cubic zinc telluride, biaxially strained by -0.5% in the (001) plane
functional: WC
hole mass (harmonic mean over directions): 0.180 m_e
measured: unstrained ZnTe (F-43m): hole mass = 0.68 m_e

InB3N4 [P-43m]
functional: r2SCAN meta-GGA
hole mass (harmonic mean over directions): 0.938 m_e